With PBEsol on HSE06 geometries, we obtain for interstitial Ti in zinc-blende GaAs [F-43m] (charge +1, spin 3/2, about Td symmetry) a total spin-up minus spin-down population of the As atoms of 0.70 electrons, a total spin-up minus spin-down population of the Ga atoms of 0.47 electrons and a total spin-up minus spin-down population of the Ti atoms of 1.83 electrons.